trigonal CsKGe2Sb2 (#156) | DFT-PBEsol | elastic constant C33 45.74 GPa | elastic constant C44 16.52 GPa | median energy of the optical transitions 2.681 eV | Poisson's ratio (Hill average) 0.250 | longitudinal speed of sound in a polycrystal 3.270 km/s | transverse speed of sound in a polycrystal 1.887 km/s
tetragonal Pb2Mg2SSe3 (#99) | DFT-PBEsol | elastic constant C33 123.0 GPa | elastic constant C44 13.71 GPa | Poisson's ratio (Hill average) 0.291 | longitudinal speed of sound in a polycrystal 3.793 km/s | transverse speed of sound in a polycrystal 2.059 km/s | elastic Debye temperature 236.8 K
trigonal YSc4GaN6 (#156) | hybrid DFT (HSE06) | elastic constant C33 438.8 GPa | elastic constant C44 115.3 GPa | Poisson's ratio (Hill average) 0.248 | longitudinal speed of sound in a polycrystal 8.628 km/s | transverse speed of sound in a polycrystal 4.995 km/s | elastic Debye temperature 731.6 K
hexagonal MoCu5 (#189) | DFT-PBEsol | elastic constant C33 318.6 GPa | elastic constant C44 51.44 GPa | Poisson's ratio (Hill average) 0.348 | longitudinal speed of sound in a polycrystal 5.352 km/s | transverse speed of sound in a polycrystal 2.587 km/s | elastic Debye temperature 377.1 K
rhombohedral Y3ScO6 (#148) | DFT-PBEsol | elastic constant C33 204.3 GPa | elastic constant C44 63.38 GPa | Poisson's ratio (Hill average) 0.313 | longitudinal speed of sound in a polycrystal 7.070 km/s | transverse speed of sound in a polycrystal 3.688 km/s | elastic Debye temperature 511.3 K
rhombohedral GdOH (#166) | DFT (r2SCAN) | elastic constant C33 167.9 GPa | elastic constant C44 56.94 GPa | largest spin moment on one atom 6.751 μB | Poisson's ratio (Hill average) 0.273 | longitudinal speed of sound in a polycrystal 5.100 km/s | transverse speed of sound in a polycrystal 2.852 km/s
trigonal HfTa2SiC4 (#156) | DFT (r2SCAN) | elastic constant C33 268.5 GPa | elastic constant C44 57.13 GPa | Poisson's ratio (Hill average) 0.332 | longitudinal speed of sound in a polycrystal 5.513 km/s | transverse speed of sound in a polycrystal 2.767 km/s | elastic Debye temperature 387.9 K
rhombohedral SiBr3 (#148) | r2SCAN+D3(BJ) | elastic constant C33 18.27 GPa | elastic constant C44 2.63 GPa | Poisson's ratio (Hill average) 0.247
rhombohedral Pb4SSe3 (#166) | DFT (r2SCAN) | elastic constant C33 77.93 GPa | elastic constant C44 45.11 GPa | Poisson's ratio (Hill average) 0.262 | longitudinal speed of sound in a polycrystal 3.431 km/s | transverse speed of sound in a polycrystal 1.948 km/s | elastic Debye temperature 210.5 K
Cs2NiTeO6 (P-3m1) | DFT (r2SCAN) | elastic constant C33 239.5 GPa | elastic constant C44 7.30 GPa | Poisson's ratio (Hill average) 0.299
tetragonal Ba2Ag4InSn3 (#115) | hybrid DFT (HSE06) | elastic constant C33 75.90 GPa | elastic constant C44 22.61 GPa | Poisson's ratio (Hill average) 0.307 | longitudinal speed of sound in a polycrystal 3.296 km/s | transverse speed of sound in a polycrystal 1.740 km/s | elastic Debye temperature 193.0 K
Ta2NbGe3C6 (P3m1) | DFT-PBEsol | elastic constant C33 361.5 GPa | elastic constant C44 34.94 GPa | Poisson's ratio (Hill average) 0.331 | longitudinal speed of sound in a polycrystal 6.018 km/s | transverse speed of sound in a polycrystal 3.028 km/s | elastic Debye temperature 429.8 K
Li2Ta2SeTe3 (P3m1), at 4 GPa | DFT-PBEsol | elastic constant C33 113.2 GPa | elastic constant C44 52.41 GPa | Poisson's ratio (Hill average) 0.244 | longitudinal speed of sound in a polycrystal 4.076 km/s | transverse speed of sound in a polycrystal 2.372 km/s | elastic Debye temperature 290.1 K
tetragonal NbRu5RhAl5 (#119) | DFT (r2SCAN) | elastic constant C33 393.6 GPa | elastic constant C44 117.4 GPa | Poisson's ratio (Hill average) 0.272 | longitudinal speed of sound in a polycrystal 6.787 km/s | transverse speed of sound in a polycrystal 3.799 km/s | elastic Debye temperature 526.5 K
hexagonal Nb6CuP2 (#189) | DFT-PBEsol | elastic constant C33 298.1 GPa | elastic constant C44 93.22 GPa | Poisson's ratio (Hill average) 0.379 | longitudinal speed of sound in a polycrystal 5.908 km/s | transverse speed of sound in a polycrystal 2.606 km/s | elastic Debye temperature 350.1 K
tetragonal Y5Cu4Al (#123) | DFT (r2SCAN) | elastic constant C33 111.8 GPa | elastic constant C44 40.07 GPa | Poisson's ratio (Hill average) 0.282 | longitudinal speed of sound in a polycrystal 4.637 km/s | transverse speed of sound in a polycrystal 2.555 km/s | elastic Debye temperature 305.7 K
MgTi3Ru4 (R-3m), on the lattice of MgTi3Fe4 | DFT (r2SCAN) | elastic constant C33 302.4 GPa | elastic constant C44 108.0 GPa | Poisson's ratio (Hill average) 0.311 | longitudinal speed of sound in a polycrystal 6.389 km/s | transverse speed of sound in a polycrystal 3.345 km/s | elastic Debye temperature 460.0 K
rhombohedral CsBiTe2 (#160) | DFT (r2SCAN) | elastic constant C33 48.48 GPa | elastic constant C44 16.12 GPa | Poisson's ratio (Hill average) 0.273 | longitudinal speed of sound in a polycrystal 2.747 km/s | transverse speed of sound in a polycrystal 1.534 km/s | elastic Debye temperature 146.8 K
hexagonal NbAg2 (#191) | BLYP (remark: doubtful) | elastic constant C33 307.8 GPa
rhombohedral MgAl2PbO6 (#146) | DFT (r2SCAN) | elastic constant C33 291.1 GPa | elastic constant C44 99.31 GPa | Poisson's ratio (Hill average) 0.257 | longitudinal speed of sound in a polycrystal 7.223 km/s | transverse speed of sound in a polycrystal 4.129 km/s | elastic Debye temperature 634.2 K
tetragonal HfCrN (#129) | hybrid DFT (HSE06) | elastic constant C33 437.9 GPa | elastic constant C44 60.26 GPa | Poisson's ratio (Hill average) 0.300 | longitudinal speed of sound in a polycrystal 6.151 km/s | transverse speed of sound in a polycrystal 3.289 km/s | elastic Debye temperature 481.2 K
rhombohedral Ru3Ir2Cu2 (#166) | DFT-PBEsol | elastic constant C33 496.1 GPa | elastic constant C44 111.6 GPa | Poisson's ratio (Hill average) 0.276 | longitudinal speed of sound in a polycrystal 5.786 km/s | transverse speed of sound in a polycrystal 3.219 km/s | elastic Debye temperature 451.8 K
tetragonal ScV2Ga4 (#139) | hybrid DFT (HSE06) | elastic constant C33 271.4 GPa | elastic constant C44 79.12 GPa | Poisson's ratio (Hill average) 0.226 | longitudinal speed of sound in a polycrystal 6.171 km/s | transverse speed of sound in a polycrystal 3.671 km/s | elastic Debye temperature 487.5 K
hexagonal Y3O (#182) | DFT (r2SCAN) | elastic constant C33 127.1 GPa | elastic constant C44 38.87 GPa | Poisson's ratio (Hill average) 0.260 | longitudinal speed of sound in a polycrystal 4.845 km/s | transverse speed of sound in a polycrystal 2.758 km/s | elastic Debye temperature 319.1 K
hexagonal HfV6P4 (#187), on the lattice of HfCr6P4 | DFT (r2SCAN) | elastic constant C33 395.1 GPa | elastic constant C44 123.4 GPa | Poisson's ratio (Hill average) 0.347 | longitudinal speed of sound in a polycrystal 7.566 km/s | transverse speed of sound in a polycrystal 3.666 km/s | elastic Debye temperature 531.7 K
ZrHfSnS6 (P3m1), on the lattice of ZrHfSnSe6 | rev-vdW-DF2 | elastic constant C33 6.36 GPa | elastic constant C44 4.88 GPa | Poisson's ratio (Hill average) 0.125
tetragonal CuGa2Te4 (#121), started as Fmm2 | DFT-PBEsol | elastic constant C33 50.01 GPa | elastic constant C44 22.33 GPa | Poisson's ratio (Hill average) 0.314 | longitudinal speed of sound in a polycrystal 3.118 km/s | transverse speed of sound in a polycrystal 1.624 km/s | elastic Debye temperature 177.9 K
tetragonal MgGeS2 (#123) | GAM | elastic constant C33 117.5 GPa | elastic constant C44 39.02 GPa | Poisson's ratio (Hill average) 0.210 | longitudinal speed of sound in a polycrystal 5.788 km/s | transverse speed of sound in a polycrystal 3.508 km/s | elastic Debye temperature 426.9 K
La2FeTe (R-3m) | DFT-PBEsol | elastic constant C33 66.34 GPa | elastic constant C44 -1.41 GPa | largest spin moment on one atom 1.447 μB
Ca2HfO4 (I4/mmm), at 15 GPa | DFT-PBEsol | elastic constant C33 356.5 GPa | elastic constant C44 56.06 GPa | Poisson's ratio (Hill average) 0.314 | longitudinal speed of sound in a polycrystal 7.234 km/s | transverse speed of sound in a polycrystal 3.771 km/s | elastic Debye temperature 536.8 K
Ti3Ga2 (P4/mbm) | DFT (LDA) | elastic constant C33 143.5 GPa | elastic constant C44 114.4 GPa | Poisson's ratio (Hill average) 0.297 | longitudinal speed of sound in a polycrystal 6.089 km/s | transverse speed of sound in a polycrystal 3.274 km/s | elastic Debye temperature 437.2 K
tetragonal Sc5Bi4S (#139), on the lattice of Sc5Sb4S | DFT-PBEsol | elastic constant C33 208.8 GPa | elastic constant C44 24.78 GPa | Poisson's ratio (Hill average) 0.297 | longitudinal speed of sound in a polycrystal 4.224 km/s | transverse speed of sound in a polycrystal 2.270 km/s | elastic Debye temperature 265.2 K